Calculated properties

SbNS2Cl6 in Immm, #71, at 1.5 GPa
functional: r2SCAN+D3(BJ)
calculated band gap: 1.67 eV

HfMoSe3Te in P3m1, #156
functional: TM
density of states within about 0.2 eV of the Fermi level: 0.317 states/eV per atom

3R-TaS2 in R3m, -1% biaxial strain in the (0001) plane
functional: MS-PBEl
density of states within about 0.2 eV of the Fermi level: 0.725 states/eV per atom
mean Fermi velocity: 2.789 10⁵ m/s

CoNiGeSi3 in R3m, #160, -0.8% uniaxial strain along [0001]
functional: vdW-DF-C09
volume: 13.5 Å³ per atom

Cr2InB2 in Cmmm, #65
functional: DFT-PBEsol
lowest optical phonon at the zone centre (negative if imaginary): 114.4 cm⁻¹

Ga2AlNP2 in I-4m2, #119, -1.2% biaxial strain in the (001) plane
functional: SCAN0
calculated smallest direct gap: 2.288 eV

Y2Se2S in P-1, #2
functional: WC
remark: doubtful: it includes the strain energy of another functional's geometry
formation energy: -1.98 eV per atom

Ti2TaVC4 in P2/m, #10
functional: PET-OMat-S (machine-learned potential)
shear modulus (Hill average): 178.1 GPa
Young's modulus (Hill average): 438.1 GPa
Poisson's ratio (Hill average): 0.230
longitudinal speed of sound in a polycrystal: 8.144 km/s
transverse speed of sound in a polycrystal: 4.823 km/s
elastic Debye temperature: 733.8 K

GaBP2 in P3m1, #156, +1% uniaxial strain along [1-100]
functional: PET-OMAD-S (machine-learned potential)
energy relative to the unstrained cell: 0.720 meV/atom
uniaxial stress, positive in tension: 1.487 GPa

ordered In0.8Ga0.2P in I-4, #82
functional: DFT-HSE06
calculated smallest direct gap: 1.585 eV
measured: In0.8Ga0.2P (alloy, F-43m): band gap = 1.54 eV (single crystal, 300 K, direct, absorption)

BaRhAsO6 in P312, #149
functional: DFT-PBEsol
net magnetic moment: 0.22 μB per atom

MgPb2Sn2Se5 in Imm2, #44
functional: MACE-MPA-0 (machine-learned potential)
remark: without LO-TO splitting
highest zone-center phonon frequency: 206 cm⁻¹